According to HSE06@PBE, AgAlO2 in R3m has a computed smallest direct gap of 3.007 eV.
At the PBEsol level, NbW3Si8 in No. 65 (uniaxially strained by +2% along [010], zero transverse strain) shows a mean distance to the nearest neighbour of 2.628 Å, a shortest distance from Si to its first shell of neighbours of 2.614 Å and a longest distance from Si to its first shell of neighbours of 2.694 Å.
According to r²SCAN, BaPbZr2O6 in No. 225 has a volume of 14.6 Å³/atom.
According to HSE03, lead zirconium oxide in No. 99 has a computed band gap of 3.07 eV.